Simulation summary

* MnFePtCo (P4mm), (110) surface, 8.0 Å film: GGA-PBEsol work function φ 4.90 eV
* (11-20)-oriented Li2BiNbO6 surface (R-3), d_slab = 10.5 Å: r²SCAN surface energy 1.09 J/m^2
* SrCuP (P63/mmc), neutral copper-on-phosphorus antisite (Cu_P), 24-atom host supercell: r²SCAN (remark: doubtful) mean density of states in a window of roughly ±0.4 eV centred on E_F 0.209 states/eV per atom
* SnPbSi4Ge6 (Cm): GGA-PBEsol V/N 23.7 Å3/atom
* BAl2P2As (Imm2), (100) surface, 7.3 Å film: SCAN VBM depth below vacuum 5.81 eV
* (10-10)-oriented In3Al3SbP2As3 surface (P31m), d_slab = 12.4 Å: r²SCAN EA 3.82 eV
* ordered Ge1.5SnSi0.5N4 (C2): GGA-PBE m_e* 0.18 m0
* ScSbTe3, zinc at the scandium position (Zn_Sc) in a sheet, 1 out of 4: GGA-PBEsol a-axis lattice constant 4.096 Å, b lattice parameter 7.248 Å, out-of-plane distance between the outermost atoms 7.370 Å, average distance from the dopant site to its 6 nearest neighbors 3.222 Å, relative change in area per atom -1.106 %
* monoclinic HfO2 (P21/c), (001) surface, 5.2 Å film: MS2 (remark: doubtful: the cells may differ in a second way, such as a distortion that only some of them made, so their differences needn't come from the stated change) EA 2.79 eV; vs experiment: HfO2 (phase not stated): electron affinity 2.5 eV
* ScAlO3 (R3c): HSEsol computed energy gap 6.57 eV
* (0 0 1)-oriented Ru2Pt surface (Immm), d_slab = 16.5 Å: r2SCAN+D3(BJ)-ATM (remark: doubtful: it includes the strain energy of another functional's geometry) surface energy 3.64 J/m^2
* (0 1 0)-oriented orthorhombic InS surface, d_slab = 5.3 Å: GGA-PBEsol average nearest-neighbour interatomic distance 2.636 Å, vertical distance between the film's topmost and bottommost nuclei 2.849 Å, separation of the closest pair of atoms 2.636 Å